| Compound | Symmetry | Case | Theory | Result | lab value |
|---|---|---|---|---|---|
| ZrPdAuZn | F-43m | - | GGA-PBEsol | electronic density of states near the Fermi level (within about 0.2 eV) 0.611 states/eV per atom; Fermi-surface average of vF 5.049 10⁵ m/s; G_VRH 13.75 GPa; VRH Young's modulus 40.06 GPa; direction-averaged Drude plasma frequency 5.165 eV; product of resistivity and electron mean free path, averaged over directions 10.31 10⁻¹⁶ Ω m² | - |
| Zr2SSeTe2 | P3m1 | at 1.5 GPa | r²SCAN | electronic density of states near the Fermi level (within about 0.2 eV) 0.149 states/eV per atom | - |
| Sn2Si3C4Ge | R3m | at 4.5 GPa | HSE | electronic density of states near the Fermi level (within about 0.2 eV) 0.085 states/eV per atom | - |
| La2CoRh2Ni | C2/m | - | TM | electronic density of states near the Fermi level (within about 0.2 eV) 0.771 states/eV per atom | - |
| cubic lanthanum ferrite | - | - | v2-sregTM | electronic density of states near the Fermi level (within about 0.2 eV) 0.454 states/eV per atom; spin polarization near EF -53.51 %; maximum site-projected spin moment 2.984 Bohr magnetons | LaFeO3 (orthorhombic perovskite, Pnma): ordered moment = 4.4 μB (for Fe, neutron diffraction) |
| NbPd5Zn | P4/mmm | - | r²SCAN | electronic density of states near the Fermi level (within about 0.2 eV) 0.181 states/eV per atom | - |
| InGa2AlN2As2 | Pm | at 6 GPa | r2SCAN+SOC | electronic density of states near the Fermi level (within about 0.2 eV) 0.115 states/eV per atom | - |
| IrRhZnGa | F-43m | - | r²SCAN | electronic density of states near the Fermi level (within about 0.2 eV) 0.237 states/eV per atom; Fermi-surface average of vF 9.472 10⁵ m/s | - |